| formula | space group | case | functional | remark | result |
|---|---|---|---|---|---|
| monoclinic hafnia | - | interstitial W, defect charge of +4 | r2SCAN | the ground state's spin is unsure | Bader charge of Hf (mean over 2 atoms 3.0 Å from the defect's centre) 2.61 e; Bader charge of Hf (one atom 3.1 Å from the defect's centre) 2.63 e; Bader charge of O (one atom 3.3 Å from the defect's centre) -1.35 e; Bader charge of Hf (one atom 3.3 Å from the defect's centre) 2.67 e; Bader charge of O (one atom 3.4 Å from the defect's centre) -1.34 e; Bader charge of O (one atom 4.0 Å from the defect's centre) -1.28 e |
| beta-Si3N4 | P63/m | Hf on Si's site next to a vacancy of N, charge +3, on the N site with 3 Si at 1.73 Å, atom: Hf with 6 N at 1.98 to 2.94 Å, part of the defect | r2SCAN | the vacancy's electrons may be shared out unevenly | Bader charge of Hf (ground state) 2.31 e |